Q: What does ωB97M-V//ωB97X-D3(BJ) give for the gas-phase dissociation BH2(NEt2) → BH(NEt2) + H (remark: not checked against measurements)?
A: The ΔE_diss(0 K) is 4.57 eV.

Task: estimate the RPBE on rescaled r2SCAN geometries result for a freestanding (110) thin film (t = 1.13 nm) of tetragonal moly disilicide (#139) (thickness: 5 atomic layers, top-side adsorbate: ordered F at 5.6 atoms/nm², temperature: 300 K, transport direction: [1-10]) (remark: not checked against measurements).
Answer: conductance per unit width in the ballistic limit (Fermi energy shifted by -0.2 eV) 6.95 G₀/nm, conductance per unit width in the ballistic limit (Fermi energy shifted by -0.1 eV) 4.82 G₀/nm, conductance per unit width in the ballistic limit (Fermi energy shifted by +0.1 eV) 3.93 G₀/nm and conductance per unit width in the ballistic limit (Fermi energy shifted by +0.2 eV) 4.81 G₀/nm

Task: estimate the RPBE//rev-vdW-DF2 result for CH3 adsorbed on Co/Si-terminated CoSi(100) (supercell area of 1.17 nm²) (remark: not checked against measurements; the surface itself rearranges; lies above a mixture of thinner and denser layers in rev-vdW-DF2).
Answer: mean energy of adsorption per adsorbed species at 12.8 nm⁻² (more negative = stronger binding, zero = unbound) -0.43 eV

Task: estimate the transition-state theory on optB88-vdW//r2SCAN+rVV10 result for the reaction Ru(tmm)(CO)3 → Ru(tmm)(CO)2* + CO (Ru(tmm)(CO)3 = tricarbonyl(trimethylenemethane)ruthenium) at a full inhibitor layer of (dimethylamino)trimethylsilane (bound by SiMe3(NMe2) + H* → SiC3H9* + C2H7N; 2.0 per nm²) on β-Si3N4(0001) surface terminated with 6.0 OH nm⁻² and 6.0 NH nm⁻² (1.50 nm² surface unit cell, gas-phase pressure of 10 Pa) (remark: not checked against measurements; a higher saddle may lie on the way; an unconfirmed saddle; the slab has a lower form; with estimated vibrations).
Answer: base-10 logarithm of the per-site net rate in s⁻¹ at 150 °C, assuming no competing reactions -29.3, base-10 logarithm of the per-site net rate in s⁻¹ at 250 °C, assuming no competing reactions -23.7 and base-10 logarithm of the per-site net rate in s⁻¹ at 350 °C, assuming no competing reactions -19.9

Task: estimate the r2SCAN+rVV10 result for atomic H adsorbed on α-cristobalite SiO2(101) with 4.9 NH2 per nm² (areal density of adsorbates: 0.61 nm⁻²) (remark: the surface is metastable, as it has a lower form).
Answer: shortest bond length between an H atom of the adsorbate and an N atom of the surface 1.03 angstrom

Task: estimate the RPBE result for interfacial Al at coincident Mo(001)/TiN(001) (one solute atom per 0.79 nm², with TiN strained -0.7% and -0.7% to fit a 8:9 surface-cell match at 45° rotation) (remark: not checked against measurements; an idealized interface, with no sites tried inside the TiN).
Answer: min E_seg vs. substitutional solute in bulk Mo (E_seg < 0: segregation favored) -0.93 eV

Task: estimate the ωB97M-V//ωB97X-D3(BJ) result for neutral loss of H2O on electron ionization of gaseous Fe(CO)3(OH2) (products: Fe(CO)3⁺ + H2O + 2 e⁻) (remark: not checked against measurements).
Answer: thermochemical onset at 0 K 7.38 eV

Task: estimate the DD-r2SCAN result for Nb_Si in c-elemental silicon (total magnetic moment 1 μB for q = 0 and 2 μB for q = -1) (remark: such values missed their lab check).
Answer: E(q = 0, Req of q = -1) − E(q = 0, Req of q = 0) 0.03 eV, Huang–Rhys S of the final charge state 0 after a vertical transition at the geometry of charge state -1 1.2, effective phonon energy ħΩ in charge state 0, along the 0/-1 configuration coordinate 26 meV, E(q = -1, Req of q = 0) − E(q = -1, Req of q = -1) 0.03 eV, Huang–Rhys S of the final charge state -1 after a vertical transition at the geometry of charge state 0 1.2 and effective phonon energy ħΩ in charge state -1, along the 0/-1 configuration coordinate 27 meV

Q: What does HISS + transition-state theory with a kT/h prefactor give for V_O near the a-Al2O3/a-In3GaZn2O8 interface (1.4 Å into the amorphous Al2O3 from interface 2, total charge +1, reaction: H in the O vacancy → the vacancy + H on a nearby anion) (remark: one path at one site in one model; not checked against measurements)?
A: The lg(kf/s⁻¹), ZPE-corrected, at 125 °C is -14.6 and the lg(kf/s⁻¹), ZPE-corrected, at 400 °C is -3.2.

Q: What does harmonic transition-state theory on optB88-vdW//rev-vdW-DF2 give for Cl loss from SiCl2I* to give SiClI* and Cl* on the Si-terminated (210) facet of TiSi (axis convention b < c < a) (remark: the same calculation in rev-vdW-DF2 missed its lab check on barriers)?
A: The log10 k_fwd (s⁻¹) at 200 °C is 11.5, the log10 k_fwd (s⁻¹) at 300 °C is 11.7, the log10 k_fwd (s⁻¹) at 400 °C is 11.9 and the log10 of the backward rate constant in site⁻¹ s⁻¹ at 300 °C and unit coverages is 9.7.

Q: What does CCSD(T)//ωB97X-D3(BJ) give for the dissociative attachment process e + RhClBr → Br + RhCl⁻ in the gas phase (remark: not checked against measurements)?
A: The thermochemical onset at 0 K is 1.06 eV.

Task: estimate the DFT-PBEsol result for F segregated at the Σ3 (112)[1-10] symmetric tilt grain boundary in fcc Rh (one impurity atom per 0.71 nm²) (remark: the same calculation in r2SCAN missed its lab check).
Answer: min E_seg vs. substitutional solute in bulk Rh (E_seg < 0: segregation favored) -1.04 eV

Q: What does DFT-HSE06 give for V_O near the a-SiO2/a-InGaZnO4 interface (mixed Ga/In/Zn coordination (1/1/1), 3.1 Å inside a-InGaZnO4 from interface 2) (remark: one site in one model; shallow levels aren't counted; a lower structure may be missing)?
A: The most stable defect charge state with the Fermi energy at the amorphous InGaZnO4 valence-band edge is 2 e and the defect charge state with the Fermi level at the conduction band edge of amorphous InGaZnO4 is 0.00 e.

Task: estimate the DFT-r2SCAN result for a Zn atom (bonded to 5 O; to 4 O without the defect; 1.85 Å from the defect) at an O vacancy (charge +2; the missing O was bonded to 3 In and 1 Zn; nearest metals Zn at 1.9 Å, In at 1.9 Å, In at 2.6 Å, In at 2.9 Å and In at 3.0 Å) in amorphous indium gallium zinc oxide with an atomic ratio of In:Ga:Zn = 3:1:2 (remark: such values missed their lab check; a learned potential made the glass).
Answer: ⁶⁷Zn quadrupole coupling constant (C_Q) 25.1 MHz and η (EFG) 0.56

Task: estimate the ωB97M-V//r2SCAN+rVV10 result for the reaction O-H* + HfCl4 → O-HfCl3* + HCl (first ligand exchange) on hydroxylated monoclinic HfO2(-111), with 2.3 terminal OH and 2.3 bridging OH per nm² (1.31 nm² cell) (remark: not checked against measurements).
Answer: E_rxn (separated products vs. separated reactants) -2.02 eV, ΔE_rxn from the separated reactants to the adsorbed products, prior to desorption -2.34 eV and energy required to desorb the gaseous product 0.32 eV

Task: estimate the r2SCAN+rVV10 result for a 5-layer stack of WSe2 in AbA CaC AbA CaC AcA stacking (site letters run upward through the stack, cations lowercase and anions uppercase) (remark: not checked against measurements).
Answer: vacuum-aligned CBM at fractional position 0.53 along Γ→K (top-side vacuum reference) -3.802 eV, wavefunction weight on layer 1 from the bottom at the conduction band edge Ec 6 %, wavefunction weight on layer 2 from the bottom at the conduction band edge Ec 20 %, wavefunction weight on layer 3 from the bottom at the conduction band edge Ec 24 %, wavefunction weight on layer 4 from the bottom at the conduction band edge Ec 34 % and wavefunction weight on layer 5 from the bottom at the conduction band edge Ec 17 %

Task: estimate the r2SCAN ΔSCF on r2SCAN+rVV10 geometries result for an Al atom (bonded to 3 C, and to 2 Ru and Al of the surface) of intact adsorbed AlEt3 on clean (110) surface of RuAl (adsorbed at an areal density of 1.00/nm²) (remark: its lab check passed, but had no case like this).
Answer: Al 2p3/2 binding energy shift relative to the substrate peak 0.64 eV, Al 2p3/2 XPS shift due to initial-state effects, measured from the substrate's own peak 0.25 eV and final-state term of ΔEB(Al 2p3/2) relative to the substrate peak 0.39 eV

Task: estimate the LAK on r2SCAN geometries result for an O atom (bonded to 2 Ga and 1 Zn; 2.96 Å from the defect) at an O vacancy holding one H (charge -1; as H on metal; the missing O was bonded to 1 In, 1 Ga and 1 Zn; nearest metals Zn at 1.6 Å, Ga at 2.1 Å, In at 2.7 Å, In at 3.6 Å and In at 3.7 Å) in amorphous InGaZnO4 of low density (5.24 g/cm³) (remark: such values missed their lab check; a learned potential made the glass; metals trap two of the electrons, and in HSE06 such forms are almost never as stable as charge +1; includes a lasting rearrangement of the glass).
Answer: ¹⁷O C_Q 5.33 MHz

Q: What does B2GP-PLYP-D3(BJ)//ωB97X-D3(BJ) give for gaseous ZnMe(nBu) (name: butyl(methyl)zinc)?
A: The vertical ionisation energy (VIE) is 8.83 eV.

Task: estimate the LAK on r2SCAN geometries result for an O atom (neighbours In at 2.10 Å (which has 6 O), In at 2.10 Å (6 O), Zn at 2.14 Å (5 O), In at 2.18 Å (4 O); 2.84 Å from the defect) at an O vacancy holding one H (charge 0; as H on metal; the missing O was bonded to 2 In and 1 Zn; nearest metals In at 2.0 Å, In at 2.0 Å, Zn at 3.0 Å, Zn at 3.3 Å and In at 3.7 Å) in amorphous In-Zn oxide (In:Zn = 2:1) (remark: a learned potential made the glass; it may ionize in a larger cell; this form is never the stable one in HSE06).
Answer: l = 0 component of the spin population in the atom's PAW augmentation sphere 0.008 electrons and p-orbital spin population in the atom's PAW sphere 0.073 electrons

Q: What does DFT-PBEsol give for the Σ13 (320)[001] symmetric tilt grain boundary in rutile SnO2 (remark: not checked against measurements; may depend on the cell's size)?
A: The γGB is 1.547 J/m^2.

Task: estimate the PBE0-D3(BJ)//ωB97X-D3(BJ) result for O-atom loss on electron ionization of gaseous HfO(OH)2 (products: Hf(OH)2⁺ + O + 2 e⁻) (remark: not checked against measurements).
Answer: thermochemical onset at 0 K 13.27 eV

Q: What does r2SCAN+rVV10 give for brookite TiO2:Hf (1 Hf_Ti in 8 f.u.) (fully relaxed) (remark: this method missed its lab check; these methods wrongly put other TiO2 phases below rutile; the brookite cell's phonons weren't tested)?
A: The E_rel (rutile reference) is -20.3 meV per formula unit.

Q: What does PBE0-D3(BJ)//ωB97X-D3(BJ) give for gaseous Si(CH2SiMe3)F3 (name: trifluoro(trimethylsilylmethyl)silane) (remark: not checked against measurements; the ion is at best metastable)?
A: The anion vertical detachment energy is 1.89 eV.